Task: estimate the PBE0-D3(BJ) result for gaseous ZnCl2(OH2).
Answer: coordination bond length Zn-Cl, central atom to ligand 2.107 Å, coordination bond length Zn-O, central atom to ligand 2.136 Å, intrinsic atomic orbital charge on the central Zn 1.37 e and atoms-in-molecules (AIM) charge of the central Zn atom 1.17 e